Simulation summary

compound & space group & system & method & remark & result & experiment \\
\hline
fluorite-type cobalt disilicide & #225 & (001) biaxial strain, ε = +1.6% & WC & - & D(E) averaged from about 0.2 eV below to about 0.2 eV above E$_{F}$ 0.347 states/eV per atom; Fermi-surface average of v$_{F}$ 7.349 10⁵ m/s & - \\
trigonal Ir1 Ru4 & #164 & - & r2SCAN+rVV10 & - & D(E) averaged from about 0.2 eV below to about 0.2 eV above E$_{F}$ 0.771 states/eV per atom & - \\
orthorhombic Fe2 Ni3 Pd2 Ru1 & #25 & (010) biaxial strain, ε = -1.5% & PW91 & - & D(E) averaged from about 0.2 eV below to about 0.2 eV above E$_{F}$ 0.949 states/eV per atom; spin polarisation of the electronic states near the Fermi level -11.80 %; max. atomic spin moment m$_{s}$ 3.065 μ_B & - \\
monoclinic Co1 Ge1 Ni1 Si1 & #11 & uniaxial strain ε = +2.25% along [001] & DFT-PBE & - & D(E) averaged from about 0.2 eV below to about 0.2 eV above E$_{F}$ 0.421 states/eV per atom & - \\
CsCl-type MgLu & - & - & DFT-PBE & - & D(E) averaged from about 0.2 eV below to about 0.2 eV above E$_{F}$ 1.104 states/eV per atom; Fermi-surface average of v$_{F}$ 3.764 10⁵ m/s; isotropically averaged Drude plasma energy 4.729 eV; ⟨ρλ⟩ (orientational average) 10.21 10⁻¹⁶ Ω m² & - \\
cubic Cd1 Cu1 & #221 & - & DFT-r2SCAN & - & D(E) averaged from about 0.2 eV below to about 0.2 eV above E$_{F}$ 0.247 states/eV per atom & - \\
HfMoS3Te & P3m1 & - & PBE+D3(BJ) & - & D(E) averaged from about 0.2 eV below to about 0.2 eV above E$_{F}$ 0.572 states/eV per atom & - \\
CdSiAs2 & P3m1 & at 3 GPa & PBE+D3(BJ) & - & D(E) averaged from about 0.2 eV below to about 0.2 eV above E$_{F}$ 0.351 states/eV per atom; Fermi-surface average of v$_{F}$ 4.379 10⁵ m/s & - \\
monoclinic SiC (silicon carbide) & #8 & uniaxial ε_[010] = +1.6%, ε$_{⊥}$ = 0 & DFT-PBEsol & - & D(E) averaged from about 0.2 eV below to about 0.2 eV above E$_{F}$ 0.208 states/eV per atom; E$_{strain}$ 1.866 meV per atom; uniaxial normal stress (compression negative) 4.356 GPa & - \\
CsCl-type LiHg & - & uniaxial strain ε = -0.75% along [110] & rVV10 & - & D(E) averaged from about 0.2 eV below to about 0.2 eV above E$_{F}$ 0.323 states/eV per atom; Fermi-surface average of v$_{F}$ 11.39 10⁵ m/s; E$_{strain}$ 0.038 meV per atom; uniaxial normal stress (compression negative) -0.172 GPa & - \\
monoclinic Al3 Cu1 & #12 & uniaxial strain ε = +1.2% along [100] & DFT (LDA) & - & D(E) averaged from about 0.2 eV below to about 0.2 eV above E$_{F}$ 0.352 states/eV per atom & - \\
hexagonal Ga1 Ge1 Sc1 & #194 & - & DFT-PBE & - & D(E) averaged from about 0.2 eV below to about 0.2 eV above E$_{F}$ 0.579 states/eV per atom & - \\
rhombohedral La2 O6 Pt1 Sn1 & #148 & - & PW91 & - & D(E) averaged from about 0.2 eV below to about 0.2 eV above E$_{F}$ 0.430 states/eV per atom & - \\
Ga2Se2Te & R3m & - & DFT (LDA) & - & D(E) averaged from about 0.2 eV below to about 0.2 eV above E$_{F}$ 0.309 states/eV per atom & - \\
rhombohedral C3 Si2 Zr5 & #166 & pressurized to 12 GPa & DFT (LDA) & doubtful: the average over energy may be far from the value at the Fermi level itself, and can even change the other way & D(E) averaged from about 0.2 eV below to about 0.2 eV above E$_{F}$ 0.276 states/eV per atom & - \\
bcc iron & #229 & bcc starting configuration & DFT-PBE & - & D(E) averaged from about 0.2 eV below to about 0.2 eV above E$_{F}$ 0.968 states/eV per atom; Fermi-surface average of v$_{F}$ 3.954 10⁵ m/s; spin polarisation of the electronic states near the Fermi level 45.98 %; Hill-averaged shear modulus G$_{H}$ 82.76 GPa; polycrystalline Young's modulus (Hill) 216.5 GPa; max. atomic spin moment m$_{s}$ 2.191 μ_B & shear modulus = 81.6 GPa (bcc), Young's modulus = 207 GPa (annealed), ordered moment = 2.18 μB (for Fe, spin moment, 3d plus 4s, neutron diffraction) \\
monoclinic Ni3 Pt1 Si4 & #6 & (001) biaxial strain, ε = -0.75% & DFT-PBEsol & - & D(E) averaged from about 0.2 eV below to about 0.2 eV above E$_{F}$ 0.278 states/eV per atom; E$_{strain}$ 1.436 meV per atom; mean in-plane stress σ$_{∥}$ (positive = tensile) -2.389 GPa & - \\
Mn3GaN & Pm-3m & - & rSCAN & - & D(E) averaged from about 0.2 eV below to about 0.2 eV above E$_{F}$ 0.638 states/eV per atom; spin polarisation of the electronic states near the Fermi level -20.88 %; max. atomic spin moment m$_{s}$ 3.480 μ_B & ordered moment = 2.34 μB (cubic, for Mn, 4.2 K) \\
tetragonal WN (tungsten mononitride) & #139 & (001) biaxial strain, ε = -1.2% & DFT-PBE & - & D(E) averaged from about 0.2 eV below to about 0.2 eV above E$_{F}$ 0.351 states/eV per atom; mean in-plane stress σ$_{∥}$ (positive = tensile) -8.736 GPa & - \\
Mo2CoNi & Pmmm & - & PW91 & - & D(E) averaged from about 0.2 eV below to about 0.2 eV above E$_{F}$ 0.758 states/eV per atom & - \\
Zr4InAlC2 & P-6m2 & - & MS2 & - & D(E) averaged from about 0.2 eV below to about 0.2 eV above E$_{F}$ 0.297 states/eV per atom & - \\
trigonal Ge1 Si2 Sn1 & #156 & - & DFT-PBE & - & D(E) averaged from about 0.2 eV below to about 0.2 eV above E$_{F}$ 0.105 states/eV per atom & - \\
orthorhombic Cr2 Sn6 Ti1 & #21 & - & WC & - & D(E) averaged from about 0.2 eV below to about 0.2 eV above E$_{F}$ 0.682 states/eV per atom; spin polarisation of the electronic states near the Fermi level 4.98 %; max. atomic spin moment m$_{s}$ 2.806 μ_B & - \\
rhombohedral Mo1 Nb1 & #166 & constrained to the WMo lattice & DFT-PBE & - & D(E) averaged from about 0.2 eV below to about 0.2 eV above E$_{F}$ 0.959 states/eV per atom & - \\